Computed values

CeO2(111) on LiF(100) by r2SCAN+rVV10 with HSE06 band edges -> valence-band offset (CeO2 minus LiF) 2.60 eV, conduction-band offset (CeO2 minus LiF) -5.77 eV
Pd(111) on a Hf-ended SrHfO3(101) substrate by r2SCAN+rVV10 with HSE06 band edges -> Schottky barrier Φn 3.31 eV
Sr3As2O8 (R-3m, no. 166) by HSE06 -> calculated energy band gap 6.15 eV
cubic ZnS(110) on BaAu2O4(112) by r2SCAN+rVV10 with HSE06 band edges -> valence-band offset (ZnS minus BaAu2O4) 0.498 eV, conduction-band offset (ZnS minus BaAu2O4) 0.897 eV
Cmcm V2B3(111) on P63/mmc Pr(0001), fit 2 by r2SCAN+rVV10 -> ideal work of separation (W_sep) 3.28 J/m^2, shortest interfacial contact distance 2.62 Å, contact potential difference Φ(V2B3) − Φ(Pr) 1.43 eV
2D heterostructure MgBr2/In2Se3-tet by r2SCAN+rVV10 -> areal binding energy 9.90 meV Å⁻², interlayer distance 3.61 Å, interface dipole -0.0435 eV
rhombohedral LaAlO3(01-12)/CdP2(100) interface by r2SCAN+rVV10 -> shortest interfacial contact distance 2.12 Å
GeAsSe(001)/tetragonal HfO2(100) interface, lattice match 2 by r2SCAN+rVV10 -> ideal work of separation (W_sep) 0.458 J/m^2, shortest interfacial contact distance 2.96 Å, interface dipole -0.181 eV
VN(100)/ScAl3N4(010) [wurtzite (11-20)] interface by r2SCAN+rVV10 -> shortest interfacial contact distance 2.00 Å, interface dipole 0.414 eV
AlTaO4(010) on monoclinic BiVO4(11-1) by r2SCAN+rVV10 with HSE06 band edges -> valence-band offset (AlTaO4 minus BiVO4) -0.509 eV, conduction-band offset (AlTaO4 minus BiVO4) 1.34 eV
P21/c LaVO4(010) on P-4m2 Si3Ge(210) [diamond structure (310)] by r2SCAN+rVV10 -> ideal work of separation (W_sep) 0.973 J/m^2, shortest interfacial contact distance 1.71 Å, interface dipole -1.15 eV
Ca4Al6O13(100)/tetragonal BaTiO3(100) interface by r2SCAN+rVV10 -> ideal work of separation (W_sep) 1.57 J/m^2, shortest interfacial contact distance 1.82 Å, interface dipole -1.33 eV